Compound	Space group	System	Functional	Average electron effective mass [m_0]
BTe3O3F15	P63/m	+3% biaxial strain in the (0001) plane	rVV10	1.25
CaCdPH	P6_3mc	+1% biaxial strain in the (0001) plane	PBEsol	0.45
Mg3P2O8	Cmce	+1% biaxial strain in the (001) plane	PBEsol	0.43
CO2	P42/mnm	at 1 GPa	revTPSS	0.73